First-principles data

Compound  Functional  Remark  Result
cyclo[CH₂CH₂CH₂CH₂CH₂CH₂]* + * → cyclo[CH₂CH₂CH₂CH₂CH₂CH]* + H* over Ru(10-11)  harmonic transition-state theory on optB88-vdW//rev-vdW-DF2  the same calculation in rev-vdW-DF2 missed its lab check on barriers  200 °C forward rate constant, log10(k/s⁻¹) 6.9; 300 °C forward rate constant, log10(k/s⁻¹) 7.9; 400 °C forward rate constant, log10(k/s⁻¹) 8.6; log10(k_rev/s⁻¹) at 300 °C, per site at unit coverages 6.3; log10 of the reactive uptake coefficient per gas-surface collision at T = 300 °C -0.4
bond scission of adsorbed CH₂CH(C)O that gives CHCH(C)O* and H* on molybdenum (111)  harmonic transition-state theory on optB88-vdW//rev-vdW-DF2  the same calculation in rev-vdW-DF2 missed its lab check on barriers  200 °C forward rate constant, log10(k/s⁻¹) 6.4; 300 °C forward rate constant, log10(k/s⁻¹) 7.5; 400 °C forward rate constant, log10(k/s⁻¹) 8.3; log10(k_rev/s⁻¹) at 300 °C, per site at unit coverages 3.3